Within PBEsol, polar orthorhombic (Pca21) ZrO2 with La on 6.25% of the cation sites and F on 3.12% of the anion sites (zero pressure, single Zr30La2O62F2 SQS realization, lowest switching path found with all atoms free to move independently, 32 f.u.) (remark: not checked against measurements; its saddle is one of uniform reversal) is found to have an energy barrier for polarization reversal of 33.4 meV per formula unit.
Within HSE06, Ti on Si's site next to a vacancy of N in beta-Si3N4 (P63/m) (on the N site with 3 Si neighbours at a mean 1.73 Å, net spin 0 μB at charge -1 and 1 μB at charge -2, in a metastable form at charge -2) (remark: such energies were too low in their lab check) is found to have a vertical optical emission energy, conduction band to defect, charge -1 before capture of 0.95 eV, a vertical absorption energy for exciting an electron from the defect at charge -2 to the conduction band of 2.23 eV, a vertical PL energy, valence band hole captured by the defect at q = -2 of 3.53 eV and a vertical photoionization energy for hole emission from charge state -1 of 4.81 eV.
subsurface F_i at the Ru/Si-terminated CsCl-type RuSi(110) surface (1.4 fluorine atoms per nm², in the most stable of the sites lying up to 2.15 Å under the surface) was studied in rev-vdW-DF2 (remark: a host atom moved far off its site; metastable, as a structure with a displaced host atom lies lower), where its F local vibrational mode (LVM) frequency, lowest of three, host frozen equals 221 cm⁻¹, its middle of three vibrational eigenfrequencies with only the F atom free to move equals 294 cm⁻¹ and its wavenumber ν̃ of the highest of three localised fluorine vibrations in a static lattice equals 628 cm⁻¹.
one In atom on free-standing pristine monolayer h-BN, at 6% biaxial tension (at the transition state for passing through) was studied in r²SCAN+rVV10, where its distance from the sheet's mid-plane equals 0.60 Å, its Bader partial charge of indium equals 1.10 e, its Hirshfeld magnetic moment of In equals 0.14 Bohr magnetons, its total spin magnetic moment equals 1 Bohr magnetons, its shortest In–N distance d_min equals 2.11 Å and its shortest In–B distance d_min equals 2.14 Å.